Simulation summary

At the r2SCAN level, the 193Ir Mössbauer spectrum of LaNiIrSnP (P4/nmm) shows a ΔE_Q(Ir) of 0.09 mm/s, a V_zz(Ir) of 0.60 ×10²¹ V/m² and a quadrupole asymmetry parameter for iridium of 0.00.